First-principles data

Within PBE, SnPbSeTe (space group Pmm2) is found to have a ΔH$_f$ of -0.39 eV atom⁻¹.
2H-copper gallium oxide (space group P6$_3$/mmc) was studied in MACE-MPA-0 (machine-learned potential) (remark: doubtful: it includes the strain energy of another functional's geometry), where its ΔH$_f$ equals -1.46 eV atom⁻¹.
Within PET-OMAD-S (machine-learned potential), SnSe (space group F-43m) is found to have a ΔH$_f$ of -0.13 eV atom⁻¹. Experimentally, SnSe (Pnma) has a formation enthalpy of -88.7 kJ/mol (298.15 K).
PbSnO$_2$S (space group I4mm) was studied in r2SCAN (remark: doubtful: it includes the strain energy of another functional's geometry), where its ΔH$_f$ equals -1.02 eV atom⁻¹.
Ga5AlN6 (space group R3) was studied in PBE+D4 (remark: doubtful: it includes the strain energy of another functional's geometry), where its ΔH$_f$ equals -0.80 eV atom⁻¹.
Within r²SCAN+rVV10, Sb$_3$B$_5$N$_8$ (space group Pmm2) (remark: doubtful: it includes the strain energy of another functional's geometry) is found to have a ΔH$_f$ of 0.01 eV atom⁻¹.
double perovskite LiSr$_2$ReO$_6$ (space group Fm$\bar{3}$m) was studied in PBEsol, where its ΔH$_f$ equals -2.44 eV atom⁻¹.
Within PET-OMat-S (machine-learned potential), Au$_4$In (space group P$\bar{6}$m2) (remark: doubtful: it relaxed to a cell whose proportions differ from the given one's by over 8%) is found to have a ΔH$_f$ of 0.00 eV atom⁻¹.
In$_6$PAs$_4$Sb (space group P3m1) was studied in r2SCAN (remark: doubtful: it includes the strain energy of another functional's geometry), where its ΔH$_f$ equals -0.34 eV atom⁻¹.
A two-dimensional structure of MoSnS$_4$ was studied in PET-OMat-S (machine-learned potential), where its ΔH$_f$ equals -0.41 eV atom⁻¹.
GaAs (space group P63/mmc) was studied in PBE, where its ΔH$_f$ equals 0.00 eV atom⁻¹. Experimentally, GaAs (F-43m) has a formation enthalpy of -71 kJ/mol (298 K).
Within SevenNet-l3i5 (machine-learned potential), ordered Hg$_{0.5}$Zn$_{0.5}$S$_{0.25}$Se$_{0.75}$ (space group Pm) is found to have a ΔH$_f$ of -0.43 eV atom⁻¹.
SnZn$_2$O$_3$ (space group Cm) was studied in PBEsol, where its ΔH$_f$ equals -1.31 eV atom⁻¹.
Within PBEsol, HfZrSO (space group P3m1) is found to have a ΔH$_f$ of -1.99 eV atom⁻¹.
Within PBEsol, Au$_4$InAs (space group F$\bar{4}$3m) is found to have a ΔH$_f$ of 0.11 eV atom⁻¹.
LaAlLu2O6 (space group Amm2) was studied in PBE, where its ΔH$_f$ equals -3.26 eV atom⁻¹.